Simulation summary

crystal; case; method; remark; -1/-2 trap level above the valence band edge of amorphous Al2O3 [eV]
an O vacancy near the interface of amorphous Al2O3 on amorphous SiO2; 5.9 Å into the amorphous SiO2 from interface 1, at a site bonded to 2 Si; HISS; "one site in one model; one charge is only metastable; not converged with the cell's size; the same calculation in HSE06 missed its lab check"; 7.11